Computed values

DFT-HSE06 run on beta′-Mg9Si5, magnesium-site manganese (MnMg) (4-fold site), 1 in every 18 substituted finished: density of states within about 0.4 eV of the Fermi level = 0.056 states/eV per atom, spin polarisation near the Fermi level = -15.45 %, net spin moment of the cell = 4.979 μB, largest spin moment on one atom = 4.373 μB
r2SCAN-L run on cubic Ti6PdSn (space group Pm-3) finished: density of states within about 0.4 eV of the Fermi level = 1.222 states/eV per atom
DFT-PBEsol run on cubic TiVMoPt (space group F-43m) finished: energy of formation = -0.45 eV per atom
SevenNet-l3i5 (machine-learned potential) run on monoclinic Ta5NbRu6 (space group C2/m), neutral tantalum vacancy (VTa) (site 1 of 3), 24-atom supercell, referenced to the pure elements finished: defect formation energy = 1.95 eV